LAK on r²SCAN geometries gives an O atom (bonded to 1 In, 1 Ga and 1 Zn; to 2 Ga and 1 Zn without the defect; 2.63 Å from the defect) at interstitial H (charge -1; as H on metal; nearest metals Zn at 1.7 Å, Ga at 1.9 Å, Zn at 2.6 Å, Ga at 2.9 Å and In at 3.0 Å) in amorphous multicomponent oxide with In, Ga and Zn cations in a mole ratio of 1:2:1 (remark: such values missed their lab check; a learned potential made the glass; usually not the lowest form at this charge; includes a lasting rearrangement of the glass) a quadrupole coupling C_Q of ¹⁷O of -3.75 MHz. LAK on r²SCAN geometries predicts that an O atom (bonded to 3 In and 1 Zn at 2.11 to 2.29 Å) in low-density amorphous structure of InGaZnO4 at 5.24 grams per cubic centimetre (defect-free, quenched sample 7) (remark: such values missed their lab check; a learned potential made the glass; the sign means little, as η is near 1) has a quadrupole coupling C_Q of ¹⁷O of 2.91 MHz. LAK on r²SCAN geometries predicts that an O atom (bonded to 1 In, 1 Ga and 2 Zn at 1.87 to 2.17 Å) in amorphous multicomponent oxide with In, Ga and Zn cations in a mole ratio of 1:1:2 (defect-free, quenched sample 2) (remark: such values missed their lab check; a learned potential made the glass; the sign means little, as η is near 1) has a quadrupole coupling C_Q of ¹⁷O of 1.93 MHz. HSE06 on r²SCAN geometries gives an O atom (bonded to 2 In and 1 Ga at 1.85 to 2.16 Å) in amorphous multicomponent oxide with In, Ga and Zn cations in a mole ratio of 2:2:1 (defect-free, quenched sample 7) (remark: such values missed their lab check; a learned potential made the glass) a quadrupole coupling C_Q of ¹⁷O of 4.47 MHz. r2SCAN predicts that an O atom (bonded to 1 Ga and 2 Zn; 3.44 Å from the defect) at an O vacancy holding one H (charge -1; as H on metal; the missing O was bonded to 4 Zn; nearest metals Zn at 1.6 Å, Zn at 1.8 Å, Zn at 1.9 Å, Zn at 2.1 Å and Zn at 2.9 Å) in a-GaZnO (Ga:Zn = 1:2) (remark: such values missed their lab check; a learned potential made the glass; it may ionize in a larger cell; metals trap two of the electrons, and in HSE06 such forms are almost never as stable as charge +1) has a quadrupole coupling C_Q of ¹⁷O of 3.91 MHz and a field-gradient asymmetry η of 0.85. HSE06 on r²SCAN geometries gives an O atom (bonded to 1 In and 2 Ga; 3.06 Å from the defect) at an O vacancy (charge +2; the missing O was bonded to 2 In, 1 Ga and 1 Zn; nearest metals In at 2.3 Å, In at 2.3 Å, Zn at 2.5 Å, Ga at 2.9 Å and In at 3.3 Å) in amorphous multicomponent oxide with In, Ga and Zn cations in a mole ratio of 5:1:3 (remark: such values missed their lab check; a learned potential made the glass; the structure isn't a minimum in HSE06; includes a lasting rearrangement of the glass) a quadrupole coupling C_Q of ¹⁷O of 5.30 MHz. r2SCAN gives an O atom (bonded to 2 In and 2 Zn; 3.45 Å from the defect) at interstitial H (charge +1; as a hydroxyl; nearest metals Zn at 2.7 Å, In at 2.7 Å, In at 2.9 Å, Zn at 3.0 Å and In at 3.2 Å) in a-InZnO (In:Zn = 2:1) (remark: such values missed their lab check; a learned potential made the glass) a quadrupole coupling C_Q of ¹⁷O of 3.39 MHz and a field-gradient asymmetry η of 0.18. HSE06 on r²SCAN geometries gives an O atom (bonded to 1 In and 3 Zn; 3.04 Å from the defect) at an O vacancy (charge 0; the missing O was bonded to 4 Zn; nearest metals Zn at 1.7 Å, Zn at 1.8 Å, Zn at 2.0 Å, Zn at 2.1 Å and Zn at 2.8 Å) in amorphous multicomponent oxide with In, Ga and Zn cations in a mole ratio of 1:1:4 (remark: such values missed their lab check; a learned potential made the glass) a quadrupole coupling C_Q of ¹⁷O of -3.92 MHz. HSE06 on r²SCAN geometries predicts that an O atom (bonded to 2 In and 1 Ga; 2.89 Å from the defect) at interstitial H (charge +1; as a hydroxyl; nearest metals Zn at 2.4 Å, Zn at 2.5 Å, In at 2.8 Å, Ga at 3.0 Å and In at 3.1 Å) in amorphous multicomponent oxide with In, Ga and Zn cations in a mole ratio of 2:1:2 (remark: such values missed their lab check; a learned potential made the glass) has a quadrupole coupling C_Q of ¹⁷O of 5.52 MHz. LAK on r²SCAN geometries predicts that an O atom (bonded to 1 Ga and 3 Zn at 1.89 to 2.05 Å) in amorphous Ga-Zn oxide (Ga:Zn = 1:1) (defect-free, quenched sample 1) (remark: such values missed their lab check; a learned potential made the glass) has a quadrupole coupling C_Q of ¹⁷O of 2.37 MHz. HSE06 on r²SCAN geometries gives an O atom (bonded to 4 Zn; 3.56 Å from the defect) at an O vacancy holding two H (charge +2; as one H on metal and a hydroxyl; the missing O was bonded to 1 Ga and 3 Zn; nearest metals Ga at 1.7 Å, Zn at 2.0 Å, Zn at 2.1 Å, Zn at 2.4 Å and Ga at 3.3 Å) in amorphous multicomponent oxide with In, Ga and Zn cations in a mole ratio of 1:3:6 (remark: such values missed their lab check; a learned potential made the glass; includes a lasting rearrangement of the glass) a quadrupole coupling C_Q of ¹⁷O of 1.88 MHz. r2SCAN predicts that an O atom (bonded to 3 Ga at 1.82 to 1.97 Å) in amorphous Ga2O3 (defect-free, quenched sample 1) (remark: such values missed their lab check; a learned potential made the glass) has a quadrupole coupling C_Q of ¹⁷O of 5.26 MHz and a field-gradient asymmetry η of 0.67.